1. Ru3OsSi4 in No. 166: phonons alone in r²SCAN, at 300 K mean free path of electrons at 300 K in r2SCAN 40.8 nm
2. LiC8 in No. 191: phonons alone in r²SCAN, at 300 K mean free path of electrons at 300 K in r2SCAN 40.2 nm
3. antifluorite Rh2As: phonons alone in r²SCAN, at 300 K mean free path of electrons at 300 K in r2SCAN 23.1 nm
4. RbPt6Cd6 in No. 71: phonons alone in r²SCAN, at 300 K mean free path of electrons at 300 K in r2SCAN 8.4 nm
5. ScB4 in P4/mbm: phonons alone in r²SCAN, at 300 K mean free path of electrons at 300 K in r2SCAN 8.8 nm
6. Ti3BeB5 in No. 63: phonons alone in r²SCAN, at 300 K mean free path of electrons at 300 K in r2SCAN 17.1 nm
7. Sc4Hf2TaWOs8 in No. 123: phonons alone in r²SCAN, at 300 K mean free path of electrons at 300 K in r2SCAN 42.8 nm
8. TiNb2 in No. 164: phonons alone in r²SCAN, at 300 K mean free path of electrons at 300 K in r2SCAN 1.6 nm
9. PtHg2 in No. 123: phonons alone in r²SCAN, at 300 K mean free path of electrons at 300 K in r2SCAN 15.6 nm
10. Ni3In2Ga in No. 187: phonons alone in r²SCAN, at 300 K mean free path of electrons at 300 K in r2SCAN 14.7 nm
11. LaNiGe3 in No. 107: phonons alone in r²SCAN, at 300 K mean free path of electrons at 300 K in r2SCAN 13.6 nm
12. ZrPdPt2 in No. 63: phonons alone in r²SCAN, at 300 K mean free path of electrons at 300 K in r2SCAN 39.0 nm